{"formula": "Ni at the Σ5 [001] symmetric tilt grain boundary with (310) boundary plane in fcc Cu", "case": "substituting for Cu, 4.95 solute atoms per nm²", "xc": "LAK + Landauer transport", "remark": "the same calculation in r2SCAN missed its lab check on pure metals' clean boundaries; the solute hardly binds there; the solute's site lies off the boundary plane", "change in specific resistance relative to the clean grain boundary [fΩ m²]": 0.096, "AR [fΩ m²]": 0.254, "mean electron reflection probability [%]": 22.4, "G/A (Landauer) [×10¹⁵ S/m²]": 0.8855}
{"formula": "Sn at the coherent Σ3 (112)[1-10] twin STGB of Mo (bcc)", "case": "substituting for Mo, 1.37 solute atoms per nm²", "xc": "r2SCAN + Landauer transport", "remark": "this method missed its lab check on pure metals' clean boundaries; may not be converged", "change in specific resistance relative to the clean grain boundary [fΩ m²]": 0.179, "AR [fΩ m²]": 0.839, "mean electron reflection probability [%]": 50.2, "G/A (Landauer) [×10¹⁵ S/m²]": 0.5979}
{"formula": "Co at the Σ11 (113)[1-10] symmetric tilt grain boundary in fcc Rh", "case": "substituting for Rh, 8.35 solute atoms per nm²", "xc": "LDA + Landauer transport", "remark": "the same calculation in r2SCAN missed its lab check on pure metals' clean boundaries; what a magnetic solute adds depends strongly on the functional; may not be converged", "change in specific resistance relative to the clean grain boundary [fΩ m²]": 0.129, "AR [fΩ m²]": 0.329, "mean electron reflection probability [%]": 43.6, "G/A (Landauer) [×10¹⁵ S/m²]": 1.324}
{"formula": "Cu at the (11-23)[1-100] symmetric tilt boundary in hexagonal close-packed Ru", "case": "substituting for Ru, 1.21 solute atoms per nm²", "xc": "LAK + Landauer transport", "remark": "the same calculation in r2SCAN missed its lab check on pure metals' clean boundaries; may not be converged", "change in specific resistance relative to the clean grain boundary [fΩ m²]": -0.002, "AR [fΩ m²]": 0.655, "mean electron reflection probability [%]": 53.4, "G/A (Landauer) [×10¹⁵ S/m²]": 0.8153}